4H-SiC, substitutional B on the Si site neighboring an O interstitial (B$_\text{Si}$–O$_\text{i}$), 4H polytype, charge -1, Cs symmetry, local vibrational mode: the 5th highest of 5, mainly a stretch of C-B, in a phonon gap | r²SCAN | kinetic energy distribution (KED) fraction for the B atom in the defect 0.40 | fractional contribution to the mode kinetic energy from a C neighbour 1.75 Å away from the B of the defect 0.32 | fractional contribution to the mode kinetic energy from a C neighbour 1.73 Å away from the B of the defect 0.03 | angle of the mode eigenvector to the crystallographic c axis at the defect's boron atom 4 °
HfO$_2$ (Pca2$_1$), substitutional C on the O site neighboring a missing O atom (CO–VO), charge -2, at a 4-fold site of O, C1 symmetry, local vibrational mode: the only one | r²SCAN (remark: may lie within the host's longitudinal optical band) | kinetic energy distribution (KED) fraction for the C atom in the defect 0.79
wurtzite GaN (P6$_3$mc), substitutional Si on the Ga site neighboring substitutional Zn on the Ga site (SiGa–ZnGa), charge 0, C1 symmetry, local vibrational mode: the 3rd highest of 8, mainly a stretch of N-Si | r²SCAN (remark: may lie within the host's longitudinal optical band) | fraction of the mode's kinetic energy on one N atom 1.78 Å from the defect Si atom 0.55 | kinetic energy distribution (KED) fraction for the Si atom in the defect 0.12 | mode kinetic energy fraction on N at 1.79 Å from the defect Si atom (higher value of 2 such neighbors) 0.11 | proportion of the vibrational mode's kinetic energy carried by an N neighbour 1.79 Å away from the Si of the defect (lesser share of 2 such neighbours) 0.03 | fraction of the mode's kinetic energy on one N atom 1.74 Å from the defect Si atom 0.02
zinc-blende GaAs, substitutional Be on the Ga site neighboring a missing As atom (BeGa–VAs), charge 0, Cs symmetry, local vibrational mode: the highest of 3 | r²SCAN | kinetic energy distribution (KED) fraction for the Be atom in the defect 0.93 | mode kinetic energy fraction on As at 2.21 Å from the defect Be atom (higher value of 2 such neighbors) 0.03 | proportion of the vibrational mode's kinetic energy carried by an As neighbour 2.21 Å away from the Be of the defect (lesser share of 2 such neighbours) 0.03 | angle between ⟨110⟩ and the displacement of the defect Be atom 1 °